lead cadmium tin selenide (Pb2CdSnSe4) (P2/m, #10)
functional: PBEsol
VRH shear modulus G: 25.17 GPa
Young's modulus (Voigt–Reuss–Hill average): 65.87 GPa
ν (Hill average): 0.308
polycrystalline longitudinal sound velocity: 3.459 km s⁻¹
aggregate shear-wave velocity VS: 1.821 km s⁻¹
ΘD (elastic): 203.9 K

cesium rubidium rhenium oxide (CsRb2ReO4) (I-4, #82)
functional: MACE-MPA-0+D3(BJ) (machine-learned potential)
VRH shear modulus G: 11.91 GPa
Young's modulus (Voigt–Reuss–Hill average): 31.98 GPa
elastic modulus C11: 71.42 GPa
elastic modulus C12: 26.72 GPa
elastic modulus C13: 24.37 GPa
elastic modulus C33: 34.21 GPa

YHf2N3 (P-3m1)
functional: SevenNet-0 (machine-learned potential)
VRH shear modulus G: 97.43 GPa
Young's modulus (Voigt–Reuss–Hill average): 253.4 GPa
elastic modulus C11: 342.6 GPa
elastic modulus C12: 147.0 GPa
elastic modulus C13: 153.3 GPa
elastic modulus C33: 313.0 GPa

Ti2NbRuAl4 intermetallic (Pmmm, #47)
functional: SevenNet-0 (machine-learned potential)
remark: doubtful: it relaxed to a cell whose proportions differ from the given one's by over 8%
VRH shear modulus G: 25.39 GPa
Young's modulus (Voigt–Reuss–Hill average): 71.94 GPa
ν (Hill average): 0.416
polycrystalline longitudinal sound velocity: 5.823 km s⁻¹
aggregate shear-wave velocity VS: 2.203 km s⁻¹
ΘD (elastic): 296.7 K

indium bismuth phosphide (In4Bi3P) (P-43m, #215)
functional: r2SCAN
VRH shear modulus G: 18.33 GPa
Young's modulus (Voigt–Reuss–Hill average): 47.89 GPa
largest normal-mode wavenumber at the simulation cell's Brillouin-zone center: 261.2 1/cm
ΔE_mix vs. F-43m InP and F-43m InBi: 55.17 meV/atom
ν (Hill average): 0.306
polycrystalline longitudinal sound velocity: 3.145 km s⁻¹

Ru3HgSiGe (I4/mmm, #139)
functional: PET-OMat-S (machine-learned potential)
VRH shear modulus G: 66.33 GPa
Young's modulus (Voigt–Reuss–Hill average): 177.3 GPa
elastic modulus C11: 282.4 GPa
elastic modulus C12: 167.6 GPa
elastic modulus C13: 109.9 GPa
elastic modulus C33: 292.9 GPa

Ir2InPb intermetallic (P4/mmm, #123)
functional: MACE-MPA-0 (machine-learned potential)
VRH shear modulus G: 13.60 GPa
Young's modulus (Voigt–Reuss–Hill average): 39.59 GPa
elastic modulus C11: 205.1 GPa
elastic modulus C12: 99.50 GPa
elastic modulus C13: 137.3 GPa
elastic modulus C33: 185.5 GPa

HgCd3SeTe3 (P3m1, #156)
functional: PBEsol
VRH shear modulus G: 13.43 GPa
Young's modulus (Voigt–Reuss–Hill average): 36.50 GPa
elastic modulus C11: 61.91 GPa
elastic modulus C12: 36.77 GPa
elastic modulus C13: 29.57 GPa
elastic modulus C33: 71.86 GPa

NaCaLaCl6 (P3)
functional: PET-MAD-S 1.6 (machine-learned potential)
VRH shear modulus G: 19.24 GPa
Young's modulus (Voigt–Reuss–Hill average): 49.99 GPa
elastic modulus C11: 61.96 GPa
elastic modulus C12: 25.95 GPa
elastic modulus C13: 33.74 GPa
elastic modulus C33: 63.72 GPa

ZnO (F-43m)
functional: PET-OMAD-S (machine-learned potential)
VRH shear modulus G: 38.53 GPa
Young's modulus (Voigt–Reuss–Hill average): 106.1 GPa
elastic modulus C11: 169.4 GPa
elastic modulus C12: 129.8 GPa
elastic modulus C44: 59.95 GPa
ν (Hill average): 0.376
lab value: ZnO (P63mc): Poisson's ratio 0.358 (single crystal); ZnO (hexagonal, P63mc): shear modulus 45 GPa (polycrystal, 293 K), Young's modulus 122 GPa (293 K, polycrystal average from single-crystal data)

YNiLiSi2 (I-4m2)
functional: MACE-MPA-0 (machine-learned potential)
VRH shear modulus G: 65.58 GPa
Young's modulus (Voigt–Reuss–Hill average): 161.0 GPa
elastic modulus C11: 166.8 GPa
elastic modulus C12: 43.79 GPa
elastic modulus C13: 74.61 GPa
elastic modulus C33: 173.2 GPa

GaAl5Sb3As3 (P3m1)
functional: PBEsol
VRH shear modulus G: 31.12 GPa
Young's modulus (Voigt–Reuss–Hill average): 79.53 GPa
elastic modulus C11: 103.2 GPa
elastic modulus C12: 42.44 GPa
elastic modulus C13: 29.77 GPa
elastic modulus C33: 127.2 GPa